Computed values

crystal & space group & case & method & wavenumber below which vibrational modes carry 50% of the heat current [cm-1] & wavenumber below which vibrational modes carry 90% of the heat current [cm-1] \\
\hline
TiSnS3 & Pnma, No. 62 & at T = 300 K & r2SCAN+rVV10 & 39 & 153 \\